Computed values

Calculations on a boron substitutional adjacent to hydrogen in an interstitial position (B_C–H_i) in cubic diamond (C) (net magnetization 1 μB (q = -1), 0 μB (q = -2)) with DD-r²SCAN (remark: the pair isn't bound at some charges) yield a (-1/-2) double acceptor level above the valence band of 5.21 eV and a (-1/-2) double acceptor level below the conduction band of 0.38 eV. Calculations on an O vacancy with 2 N in place of 2 O beside it near the interface of orthorhombic Hf0.5Zr0.5O2(100) on amorphous Al2O3 (depth in a-Al2O3 = 0.0 Å, relative to interface 1) with HISS (remark: one site in one model; the defect moves or rebonds away from this site; includes a wider rearrangement of the stack; the same calculation in HSE06 missed its lab check) yield a thermodynamic transition level (0/-1) with respect to the valence band maximum of orthorhombic Hf0.5Zr0.5O2 of 5.54 eV.